At the DFT-r2SCAN level, In2AlCrSe6 [C2/c] shows an n-type DOS effective mass of 1.9 mₑ, a conduction band effective density of states N_c at room temperature of 6.7e+19 cm^-3, a gap to the next-higher conduction band in the same spin channel of 0.16 eV, an effective hole mass of 0.90 mₑ, a valence-band density-of-states effective mass of 1.3 mₑ and an effective DOS N_v (T = 300 K) of 3.9e+19 cm^-3.

According to r2SCAN+rVV10, C6PF15 [R-3] has an n-type DOS effective mass of 26 mₑ, a conduction band effective density of states N_c at room temperature of 3.3e+21 cm^-3, an energy separation to the next conduction band of 0.00 eV, a valence-band density-of-states effective mass of 22 mₑ, an effective DOS N_v (T = 300 K) of 2.6e+21 cm^-3 and a splitting of the top two valence bands of 0.67 eV.

According to DFT-r2SCAN, NaAuC2 [P4/mmm] has an n-type DOS effective mass of 0.54 mₑ, a conduction band effective density of states N_c at room temperature of 1e+19 cm^-3, an energy separation to the next conduction band of 3.85 eV, an effective hole mass of 0.84 mₑ, a valence-band density-of-states effective mass of 1.4 mₑ and an effective DOS N_v (T = 300 K) of 3.9e+19 cm^-3.

At the DFT-r2SCAN level, Ca2EuRuO6 [Pc] shows an n-type DOS effective mass of 12 mₑ, a conduction band effective density of states N_c at room temperature of 9.8e+20 cm^-3, a gap to the next-higher conduction band in the same spin channel of 0.00 eV, an effective hole mass of 7.9 mₑ, a valence-band density-of-states effective mass of 6.4 mₑ and an effective DOS N_v (T = 300 K) of 4.1e+20 cm^-3.

According to r2SCAN+U, Sr4Fe3MoO12 [Im-3m] has an n-type DOS effective mass of 1.2 mₑ, a conduction band effective density of states N_c at room temperature of 3.4e+19 cm^-3, a gap to the next-higher conduction band in the same spin channel of 1.16 eV, an effective hole mass of 0.96 mₑ, a valence-band density-of-states effective mass of 3.3 mₑ and an effective DOS N_v (T = 300 K) of 1.5e+20 cm^-3.

At the DFT-r2SCAN level, Na2PuF8 [I4/mmm] shows an n-type DOS effective mass of 15 mₑ, a conduction band effective density of states N_c at room temperature of 1.4e+21 cm^-3, a gap to the next-higher conduction band in the same spin channel of 0.28 eV, a spin splitting between the conduction band edges of 1.47 eV, an effective hole mass of 25 mₑ and a valence-band density-of-states effective mass of 17 mₑ.

At the DFT-r2SCAN level, Na3(H2SO4)(HSO4)3 [P1] shows an n-type DOS effective mass of 0.55 mₑ, a conduction band effective density of states N_c at room temperature of 1e+19 cm^-3, an energy separation to the next conduction band of 1.83 eV, a valence-band density-of-states effective mass of 25 mₑ, an effective DOS N_v (T = 300 K) of 3.2e+21 cm^-3 and a splitting of the top two valence bands of 0.03 eV.

At the r2SCAN+U level, CsK2TiF6 [P21/c] shows an n-type DOS effective mass of 13 mₑ, a conduction band effective density of states N_c at room temperature of 1.2e+21 cm^-3, a gap to the next-higher conduction band in the same spin channel of 0.00 eV, a spin splitting between the conduction band edges of 0.47 eV, a valence-band density-of-states effective mass of 24 mₑ and an effective DOS N_v (T = 300 K) of 2.9e+21 cm^-3.

According to r2SCAN+U, Fe2VO4 [C2/m] has an n-type DOS effective mass of 7.5 mₑ, a conduction band effective density of states N_c at room temperature of 5.1e+20 cm^-3, a gap to the next-higher conduction band in the same spin channel of 0.06 eV, a spin splitting between the conduction band edges of 0.98 eV, an effective hole mass of 5.2 mₑ and a valence-band density-of-states effective mass of 3.1 mₑ.

At the DFT-r2SCAN level, SrCuF4 [I4/mcm] shows an n-type DOS effective mass of 30 mₑ, a conduction band effective density of states N_c at room temperature of 4e+21 cm^-3, a gap to the next-higher conduction band in the same spin channel of 0.00 eV, a valence-band density-of-states effective mass of 21 mₑ, an effective DOS N_v (T = 300 K) of 2.3e+21 cm^-3 and a splitting between the top valence band and the next same-spin band of 0.00 eV.

According to r2SCAN+U, Li3TiV3O8 [C2/m] has an n-type DOS effective mass of 1.8 mₑ, a conduction band effective density of states N_c at room temperature of 6.3e+19 cm^-3, a gap to the next-higher conduction band in the same spin channel of 0.39 eV, a spin splitting between the conduction band edges of 0.02 eV, an effective hole mass of 2.7 mₑ and a valence-band density-of-states effective mass of 2.2 mₑ.

According to r2SCAN+rVV10, C8H12CuN18O6 [P-1] has an n-type DOS effective mass of 13 mₑ, a conduction band effective density of states N_c at room temperature of 1.2e+21 cm^-3, a gap to the next-higher conduction band in the same spin channel of 1.96 eV, a spin splitting between the conduction band edges of 1.98 eV, a valence-band density-of-states effective mass of 11 mₑ and an effective DOS N_v (T = 300 K) of 9.1e+20 cm^-3.